Computed values

hexagonal IrAl₆Ge₂ in P-62m was studied in DFT (r2SCAN), where its plasma energy equals 5.13 eV, its Fermi-surface rms average of vF equals 10.1 ×10⁵ m/s, its ρ0λ product equals 19.7 ×10⁻¹⁶ Ω m², its lowest free-carrier plasma energy equals 4.10 eV, its largest intraband plasma frequency equals 6.72 eV and its best-axis ρλ equals 11.9 ×10⁻¹⁶ Ω m².
tetragonal Ca₂MgPt₃Ga₄ in P-4m2 was studied in DFT (r2SCAN), where its plasma energy equals 5.00 eV, its Fermi-surface rms average of vF equals 6.23 ×10⁵ m/s, its ρ0λ product equals 12.6 ×10⁻¹⁶ Ω m², its lowest free-carrier plasma energy equals 3.35 eV, its largest intraband plasma frequency equals 5.65 eV and its best-axis ρλ equals 9.78 ×10⁻¹⁶ Ω m².
tetragonal TbAu₂Al₂ in P4/nmm was studied in DFT (r2SCAN), where its plasma energy equals 5.53 eV, its Fermi-surface rms average of vF equals 7.46 ×10⁵ m/s, its ρ0λ product equals 12.6 ×10⁻¹⁶ Ω m², its lowest free-carrier plasma energy equals 4.60 eV, its largest intraband plasma frequency equals 5.94 eV and its best-axis ρλ equals 10.9 ×10⁻¹⁶ Ω m².
monoclinic CaRh₃Sb₂ in C2/m was studied in DFT (r2SCAN), where its plasma energy equals 2.34 eV, its Fermi-surface rms average of vF equals 3.07 ×10⁵ m/s, its ρ0λ product equals 29.0 ×10⁻¹⁶ Ω m², its lowest free-carrier plasma energy equals 1.29 eV, its largest intraband plasma frequency equals 3.13 eV and its best-axis ρλ equals 16.4 ×10⁻¹⁶ Ω m².
orthorhombic Sr₃Ru₂Sn₇ in Cmmm was studied in DFT (r2SCAN), where its plasma energy equals 3.15 eV, its Fermi-surface rms average of vF equals 4.12 ×10⁵ m/s, its ρ0λ product equals 21.7 ×10⁻¹⁶ Ω m², its lowest free-carrier plasma energy equals 2.12 eV, its largest intraband plasma frequency equals 3.57 eV and its best-axis ρλ equals 17.1 ×10⁻¹⁶ Ω m².
Within DFT (r2SCAN), DyCu4Ag in F-43m is found to have a plasma energy of 3.49 eV, a Fermi-surface rms average of vF of 3.54 ×10⁵ m/s and a ρ0λ product of 17.1 ×10⁻¹⁶ Ω m².
Within r2SCAN+rVV10, monoclinic CrNbS₄ in P2/m is found to have a plasma energy of 0.98 eV, a Fermi-surface rms average of vF of 2.56 ×10⁵ m/s, a ρ0λ product of 142 ×10⁻¹⁶ Ω m², a lowest free-carrier plasma energy of 0.44 eV, a largest intraband plasma frequency of 1.46 eV and a best-axis ρλ of 72.9 ×10⁻¹⁶ Ω m².
Within DFT (r2SCAN), rhombohedral YPd₄In₂Al in R-3m is found to have a plasma energy of 5.87 eV, a Fermi-surface rms average of vF of 8.09 ×10⁵ m/s, a ρ0λ product of 11.9 ×10⁻¹⁶ Ω m², a lowest free-carrier plasma energy of 5.33 eV, a largest intraband plasma frequency of 6.12 eV and a best-axis ρλ of 10.9 ×10⁻¹⁶ Ω m².